Computed values

compound, system, functional, remark, result
clean TiN (100) facet, "reaction Hf(NMe2)4 → C8H23HfN4* + H* (by C-H scission, on the surface's metal atoms; Hf(NMe2)4 = tetrakis(dimethylamido)hafnium) at a full inhibitor layer of butanal (bound by butanal → C4H7O* + ½ H2; 5.6 per nm²), less one molecule per cell,, A = 1.78 nm² per cell", r²SCAN+rVV10, not checked against measurements; a higher saddle may lie on the way; an unconfirmed saddle, "ΔE‡ relative to the separated reactants 1.57 eV; activation barrier from the adsorbed state 2.41 eV; ETS(inhibited) − ETS(uninhibited), each at its best site 3.64 eV"
clean (0001) surface of ruthenium, "reaction Ru(EtCp)2 → C14H17Ru* + H* (by C-H scission; Ru(EtCp)2 = bis(ethylcyclopentadienyl)ruthenium) at a full inhibitor layer of 3-hexyne (bound by hexyne → C6H9* + ½ H2; 3.2 per nm²), less one molecule per cell,, A = 1.57 nm² per cell", rev-vdW-DF2//r²SCAN+rVV10, not checked against measurements, "ΔE‡ relative to the separated reactants 0.42 eV; activation barrier from the adsorbed state 1.08 eV; ETS(inhibited) − ETS(uninhibited), each at its best site 2.25 eV; reaction energy from the separated reactants to the adsorbed products -0.18 eV"
a-Al₂O₃ slab with 7.2 surface OH per nm², "reaction O-H* + MoCl5 → O-MoCl4* + HCl at a full inhibitor layer of acetic acid (bound by AcOH + OH* → C2H3O2* + H2O; 5.4 per nm²), less one molecule per cell,, A = 1.11 nm² per cell", optB88-vdW//r²SCAN+rVV10, "not checked against measurements; a surface atom is drawn up, over an unknown barrier; one patch of a glass that a learned potential made; the reference layer relaxed to a lower form; the slab has a lower form; the top may be a constrained point on the way into the layer", "ΔE‡ relative to the separated reactants 1.14 eV; ETS(inhibited) − ETS(uninhibited), each at its best site 2.37 eV"
amorphous Si₃N₄ with 4.3×10¹⁴ cm⁻² NH₂ and 4.3×10¹⁴ cm⁻² NH, "reaction N-H* + MoOF4 → N-MoOF3* + HF at a full inhibitor layer of acetylacetone (enol) (bound by Hacac + NH2* → C5H7O2* + NH3; 3.4 per nm²), A = 1.16 nm² per cell", r²SCAN+rVV10, "not checked against measurements; from a constrained structure, not a true saddle; its edge-sharing tetrahedra may be unusually reactive; one patch of a glass that a learned potential made; the slab has a lower form", "ΔE‡ relative to the separated reactants 0.49 eV; activation barrier from the adsorbed state 1.80 eV; ETS(inhibited) − ETS(uninhibited), each at its best site 1.16 eV"
"methylated a-SiO₂ slab modeling SiOCH, bearing 2.8 Si-CH₃ groups and 1.4 OH groups per nm²", "reaction O-H* + RuCp2 → O-Ru(C5H5)* + CpH (RuCp2 = bis(cyclopentadienyl)ruthenium) at a full inhibitor layer of acetic acid (bound by AcOH + OH* → C2H3O2* + H2O; 0.7 per nm²), A = 1.45 nm² per cell", ωB97M-V//r²SCAN+rVV10, not checked against measurements; one patch of a glass that a learned potential made; the slab may have a lower form, "ΔE‡ relative to the separated reactants 2.26 eV; activation barrier from the adsorbed state 2.89 eV; ETS(inhibited) − ETS(uninhibited), each at its best site 0.61 eV; reaction energy from the separated reactants to the adsorbed products 1.33 eV; net reaction energy with reactants and products at infinite separation 2.61 eV"
amorphous SiOCN with 11 at.% H (Si₄₀O₄₀N₁₈C₁₀H₁₄ model), "reaction Si-N + NH3 → Si-NH2 + H-N of one molecule with one Si-N bond, one site selected as typical, initial bond length 1.77 Å, attacked Si linked to 1 O and 3 N, leaving-group N to 3 Si at 119° and 122° to the bond being broken", rev-vdW-DF2 on r²SCAN+rVV10 geometries, "barely checked against measurements; the glass is a bond-switching model; probably about 0.2 eV too low, to judge by coupled cluster on molecules; the highest of 2 saddles", transition-state energy relative to the gas-phase molecule and pristine glass 2.52 eV; reaction barrier measured from the molecule's most stable state beside the bond 2.97 eV
a-HfO₂ slab with 6.7 surface OH per nm², "reaction O-H* + Hf(NEtMe)4 → O-Hf(NEtMe)3* + HNEtMe (Hf(NEtMe)4 = tetrakis(ethylmethylamido)hafnium) at a full inhibitor layer of trimethoxy(propyl)silane (bound by Si(nPr)(OMe)3 + H* → SiC5H13O2* + CH4O; 2.5 per nm²), less one molecule per cell,, A = 1.19 nm² per cell", rev-vdW-DF2//r²SCAN+rVV10, not checked against measurements; one patch of a glass that a learned potential made, "ΔE‡ relative to the separated reactants 0.59 eV; ETS(inhibited) − ETS(uninhibited), each at its best site 2.35 eV; reaction energy from the separated reactants to the adsorbed products -0.44 eV; net reaction energy with reactants and products at infinite separation -0.40 eV"
a-TiO₂ slab with 4.1 surface OH per nm², "reaction O-H* + Ru(tmm)(CO)3 → O-Ru(CO)3(tmm·H)* (Ru(tmm)(CO)3 = tricarbonyl(trimethylenemethane)ruthenium) at a full inhibitor layer of acetic acid (bound by AcOH + OH* → C2H3O2* + H2O; 4.1 per nm²), less one molecule per cell,, A = 1.46 nm² per cell", rev-vdW-DF2//r²SCAN+rVV10, not checked against measurements; one patch of a glass that a learned potential made, "ΔE‡ relative to the separated reactants 0.35 eV; activation barrier from the adsorbed state 1.04 eV; ETS(inhibited) − ETS(uninhibited), each at its best site -0.01 eV; reaction energy from the separated reactants to the adsorbed products -0.86 eV"
clean (110) surface of tungsten, "reaction Si(OH)(OtBu)3 → Si(OtBu)3* + OH* (Si(OH)(OtBu)3 = tris(tert-butoxy)(hydroxy)silane), A = 1.13 nm² per cell", optB88-vdW//r²SCAN+rVV10, r2SCAN+rVV10 missed its lab check on barriers; crowded by its periodic images; the saddle may be that of another motion, "ΔE‡ relative to the separated reactants -1.58 eV; largest local barrier along the path, from an on-path minimum 0.18 eV"
bare Pt(111), "reaction Mo(PhEt)2 → Mo(PhEt)* + PhEt* (Mo(PhEt)2 = bis(ethylbenzene)molybdenum), 1.07 nm² cell", rev-vdW-DF2//r²SCAN+rVV10, "r2SCAN+rVV10 missed its lab check on barriers; a structure isn't fully relaxed; from a constrained structure, not a true saddle; its electronic state is in doubt", ΔE‡ relative to the separated reactants -2.26 eV
clean (111) surface of copper, "reaction RuO4 → RuO3* + O* at a full inhibitor layer of ethanol (bound by EtOH → C2H5O* + ½ H2; 4.7 per nm²), A = 1.48 nm² per cell", rev-vdW-DF2//r²SCAN+rVV10, "not checked against measurements; from a constrained structure, not a true saddle; the inhibitors move aside, over an unknown barrier", "ΔE‡ relative to the separated reactants -2.18 eV; activation barrier from the adsorbed state 0.13 eV; ETS(inhibited) − ETS(uninhibited), each at its best site -0.39 eV"
glassy GeS₂, "reaction S-S + HF → S-F + H-S of one molecule with one S-S bond, at one 2.06 Å bond picked for a low transition state, with the attacked S bonded to 2 S, and the leaving S to 1 S and 1 Ge at an angle of 96° to the bond", rev-vdW-DF2 on r²SCAN+rVV10 geometries, "barely checked against measurements; a learned potential made the glass; other bonds change too; probably about 0.2 eV too low, to judge by coupled cluster on molecules", transition-state energy relative to the gas-phase molecule and pristine glass 1.69 eV; reaction barrier measured from the molecule's most stable state beside the bond 1.98 eV